Simulation summary

According to r2SCAN, an isolated Ta solute atom in monoclinic Rh₄Si₅ (P2₁/m) (remark: it replaces Rh) has a heat of solution at saturation of 1.33 eV and a change of volume of 5.5 Å³ per solute atom. At the r2SCAN level, a dilute V solute in ZrBe2 (P6/mmm) (remark: it replaces Zr; Another defect let the crystal relax to a form that is 5 meV per atom lower, so the crystal may be unstable, though in a metal so small a gain may come from the sampling of k-points) shows a heat of solution at saturation of 1.04 eV, a change of volume of -11.1 Å³ per solute atom and a solute moment of 1.0 μB. At the r2SCAN level, a dilute Nb solute in Sr3Ir4Ga4 (I-43m) (remark: it replaces Ga) shows a heat of solution at saturation of 1.02 eV and a change of volume of 7.0 Å³ per solute atom. At the r2SCAN level, a dilute Ga solute in tetragonal Mo5Si3 (I4/mcm) (remark: it replaces Si) shows a heat of solution at saturation of 0.14 eV and a change of volume of 2.1 Å³ per solute atom. At the r2SCAN level, a dilute V solute in NiPdGe (P4/nmm) (remark: it replaces Pd) shows a heat of solution at saturation of 0.79 eV, a change of volume of 1.2 Å³ per solute atom and a solute moment of 2.2 μB. At the r2SCAN level, an isolated Ga solute atom in monoclinic NiPdSi₂ (P2₁/m) (remark: it replaces Si) shows a heat of solution at saturation of 0.11 eV and a change of volume of 1.6 Å³ per solute atom. At the r2SCAN level, a dilute Cu solute in Rh2Al5 (P63/mmc) (remark: it replaces Rh) shows a heat of solution at saturation of 0.22 eV and a change of volume of -3.2 Å³ per solute atom. At the r2SCAN level, an isolated As solute atom in cubic trinickel silicide (Pm3̄m) (remark: it replaces Si) shows a heat of solution at saturation of 0.21 eV and a change of volume of 3.0 Å³ per solute atom. At the r2SCAN level, a dilute Ru solute in NiGe2 (Cmce) (remark: it replaces Ni) shows a heat of solution at saturation of -0.05 eV and a change of volume of 3.3 Å³ per solute atom. According to r2SCAN, an isolated As solute atom in tetragonal dizirconium silicide (I4/mcm) (remark: it replaces Si) has a heat of solution at saturation of -0.10 eV and a change of volume of 0.7 Å³ per solute atom. According to r2SCAN, an isolated Si solute atom in CrB-type vanadium monoboride (remark: it replaces B) has a heat of solution at saturation of 1.60 eV and a change of volume of 8.2 Å³ per solute atom. At the r2SCAN level, an isolated Rh solute atom in L10 CoPt (remark: it replaces Co) shows a heat of solution at saturation of 0.08 eV, a change of volume of 3.7 Å³ per solute atom and a solute moment of 0.9 μB. According to r2SCAN, a dilute In solute in Ti4GeSi7 (I212121) (remark: it replaces Ge) has a heat of solution at saturation of 1.37 eV and a change of volume of 8.4 Å³ per solute atom. According to r2SCAN, an isolated P solute atom in gamma′-AlCu₃ (remark: it replaces Al) has a heat of solution at saturation of 1.14 eV and a change of volume of -0.7 Å³ per solute atom. At the r2SCAN level, an isolated P solute atom in tetragonal CePd₂Si₂ (I4/mmm) (remark: it replaces Si) shows a heat of solution at saturation of 0.36 eV and a change of volume of -1.5 Å³ per solute atom. At the r2SCAN level, a dilute Cu solute in kotulskite (PdTe) (P63/mmc) (remark: it replaces Pd) shows a heat of solution at saturation of 0.17 eV and a change of volume of -1.6 Å³ per solute atom. According to r2SCAN, an isolated Rh solute atom in alpha′-CoFe (remark: it replaces Co) has a heat of solution at saturation of 0.22 eV, a change of volume of 4.8 Å³ per solute atom and a solute moment of 1.0 μB. According to r2SCAN, an isolated Sb solute atom in orthorhombic GeSi₃Ti₂ (Pmmn) (remark: it replaces Si) has a heat of solution at saturation of 1.39 eV and a change of volume of 11.0 Å³ per solute atom. According to r2SCAN, an isolated Sb solute atom in tetragonal CaGaN (P4/nmm) (remark: it replaces Ga) has a heat of solution at saturation of 1.89 eV and a change of volume of 5.4 Å³ per solute atom. According to r2SCAN, a dilute Si solute in kagome Fe3Sn2 (R-3m) (remark: it replaces Sn) has a heat of solution at saturation of 0.68 eV, a change of volume of -8.2 Å³ per solute atom and a solute moment of -0.2 μB. According to r2SCAN, an isolated Ni solute atom in eta-AuSn₄ (Ccce) (remark: it replaces Au) has a heat of solution at saturation of 0.08 eV and a change of volume of -12.2 Å³ per solute atom. According to r2SCAN, a dilute Mg solute in Ce3In (Pm-3m) (remark: it replaces In) has a heat of solution at saturation of 0.35 eV and a change of volume of 0.1 Å³ per solute atom. According to r2SCAN, an isolated Al solute atom in L12 Fe₃Ga (remark: it replaces Ga) has a heat of solution at saturation of 0.06 eV, a change of volume of 0.1 Å³ per solute atom and a solute moment of -0.2 μB. According to r2SCAN+rVV10, a dilute Mg solute in Bi3Te2S (P-3m1) (remark: it replaces Bi) has a heat of solution at saturation of 0.72 eV and a change of volume of -9.0 Å³ per solute atom.